Computed values

At the LDA level, Ge$_2$SO$_3$ (space group P2$_1$) shows an average electron effective mass of 0.42 m_e. According to GGA-PBEsol, Zn6S2Te3Se (space group Cm) (remark: without LO-TO splitting) has a highest-frequency Γ mode without LO–TO splitting of 302 1/cm. At the HSE level, RhPdZnAl (space group P4mm) (under 12 GPa) shows a volume per atom of 13 Å3/atom. According to r²SCAN, InGaBAlP$_4$ (space group Pm) (remark: without LO-TO splitting) has a highest-frequency Γ mode without LO–TO splitting of 623 1/cm.